Simulation summary

formula & symmetry & case & functional & result \\
\hline
Ga4N2PAs & Pm & +2.4% biaxial strain in the (010) plane & GGA-PBEsol & lattice parameter a 6.071 Å; b-axis length 3.460 Å; c lattice constant 6.294 Å; volumetric mass density 5.185 g/cm³; average nearest-neighbor distance 2.087 Å; shortest P nearest-neighbour distance 2.265 Å \\
NiAs-type platinum monobismuthide & - & - & optB88-vdW & ΔEf -0.10 eV per atom \\
Ba2MgCl4I2 & I4/mmm, no. 139 & at 0.5 GPa & GGA-PBEsol & relative change in volume ΔV/V0 -2.173 % \\
CuSe2NbO7 & Cmcm, no. 63 & - & r2SCAN+D3(BJ) & theoretical smallest direct gap 0.295 eV \\